DFT results

formula, case, functional, remark, isotropic ⁶⁷Zn hyperfine coupling constant [MHz], ⁶⁷Zn HFC tensor principal value of least magnitude [MHz], ⁶⁷Zn hyperfine coupling Ayy (intermediate-magnitude principal value) [MHz], largest-magnitude ⁶⁷Zn A-tensor principal component [MHz]
"gallium zinc oxide (amorphous, 1 Ga per 5 Zn)", "Zn atom (neighbours O at 1.89, 1.94 and 1.98 Å; nearest metal Zn at 2.65 Å; 1.91 Å from the defect) at an O vacancy holding one H (charge 0; as H on metal; the missing O was bonded to 4 Zn; nearest metals Zn at 1.9 Å, Zn at 2.0 Å, Zn at 2.1 Å, Zn at 2.4 Å and Zn at 3.6 Å)", HSE06 on r²SCAN geometries, not checked against measurements; a learned potential made the glass; the isotropic part lacks core polarization; this form is never the stable one in HSE06, 180, 169, 171, 201
a-In–Ga–Zn–O with cation ratio In:Ga:Zn = 1:1:2, "Zn atom (neighbours O at 1.94, 2.01, 2.04 and 2.07 Å; nearest metal Zn at 2.89 Å; 5.28 Å from the defect) at an O vacancy (charge +1; the missing O was bonded to 2 Ga and 1 Zn; nearest metals Ga at 1.9 Å, Zn at 2.3 Å, Ga at 2.4 Å, Zn at 3.1 Å and Ga at 3.5 Å)", HSE06 on r²SCAN geometries, not checked against measurements; a learned potential made the glass; the isotropic part lacks core polarization; this form is never the stable one in HSE06, 23.3, 22.3, 22.7, 24.9
a-InGaZnO4 at a low density of 5.24 g/cm³, "Zn atom (neighbours O at 1.94, 1.98, 2.00 and 2.09 Å; nearest metal Zn at 3.26 Å; 4.59 Å from the defect) at an O vacancy holding one H (charge 0; as H on metal; the missing O was bonded to 2 Ga and 1 Zn; nearest metals Ga at 2.1 Å, Ga at 2.5 Å, Zn at 2.7 Å, Ga at 3.4 Å and In at 3.4 Å)", DFT (r2SCAN), not checked against measurements; a learned potential made the glass; the isotropic part lacks core polarization; this form is never the stable one in HSE06, 17.0, 16.0, 16.1, 18.8
a-In–Ga–Zn–O with cation ratio In:Ga:Zn = 5:1:6, "Zn atom (neighbours O at 1.90, 1.93 and 1.94 Å; nearest metal In at 2.75 Å; 1.9 Å from the defect) at an O vacancy holding one H (charge 0; as H on metal; the missing O was bonded to 2 In and 2 Zn; nearest metals Zn at 1.9 Å, In at 2.0 Å, In at 2.0 Å, Zn at 2.3 Å and Zn at 3.1 Å)", LAK on r²SCAN geometries, not checked against measurements; a learned potential made the glass; it may ionize in a larger cell; the isotropic part lacks core polarization; this form is never the stable one in HSE06, 145, 135, 136, 165
a-In–Ga–Zn–O with cation ratio In:Ga:Zn = 2:3:1, "Zn atom (neighbours O at 1.99, 2.00, 2.04, 2.13 and 2.25 Å; nearest metal Ga at 2.66 Å; 4.32 Å from the defect) at an O vacancy holding one H (charge 0; as H on metal; the missing O was bonded to 1 In, 2 Ga and 1 Zn; nearest metals Ga at 1.8 Å, Ga at 2.2 Å, In at 2.4 Å, Zn at 2.9 Å and Ga at 3.6 Å)", DFT (r2SCAN), not checked against measurements; a learned potential made the glass; it may ionize in a larger cell; the isotropic part lacks core polarization; this form is never the stable one in HSE06, 64.0, 58.6, 60.4, 72.9
a-In–Ga–Zn–O with cation ratio In:Ga:Zn = 4:2:3, "Zn atom (neighbours O at 1.88, 1.90, 2.14 and 2.16 Å; nearest metal Ga at 2.85 Å; 5.14 Å from the defect) at an O vacancy holding one H (charge 0; as H on metal; the missing O was bonded to 3 In; nearest metals In at 2.1 Å, In at 2.2 Å, In at 2.3 Å, Ga at 3.0 Å and Zn at 3.4 Å)", HSE06 on r²SCAN geometries, not checked against measurements; a learned potential made the glass; it may ionize in a larger cell; the isotropic part lacks core polarization; this form is never the stable one in HSE06, 11.6, 10.3, 11.1, 13.5
"gallium zinc oxide (amorphous, 2 Ga per 1 Zn)", "Zn atom (neighbours O at 1.95, 1.98, 1.98 and 1.98 Å; nearest metal Zn at 2.96 Å; 3.92 Å from the defect) at an O vacancy (charge +1; the missing O was bonded to 2 Ga and 1 Zn; nearest metals Ga at 1.7 Å, Ga at 1.8 Å, Zn at 2.1 Å, Zn at 3.1 Å and Ga at 3.3 Å)", DFT (r2SCAN), not checked against measurements; a learned potential made the glass; the isotropic part lacks core polarization; this form is never the stable one in HSE06, 20.8, 19.8, 20.1, 22.6
amorphous In-Ga-Zn oxide (In:Ga:Zn = 2:1:3), "Zn atom (neighbours O at 1.92, 1.96 and 2.08 Å; nearest metal Zn at 2.64 Å; 1.59 Å from the defect) with the most spin in its sphere at an O vacancy with one H 3.5 Å away (charge 0; as H on metal; the missing O was bonded to 1 Ga and 3 Zn; the metals nearest to the vacant site are Zn at 1.6 Å, Zn at 2.0 Å, Zn at 2.0 Å, Zn at 2.2 Å and Zn at 3.2 Å)", LAK on r²SCAN geometries, not checked against measurements; a learned potential made the glass; the isotropic part lacks core polarization; this form is never the stable one in HSE06, 322, 311, 312, 344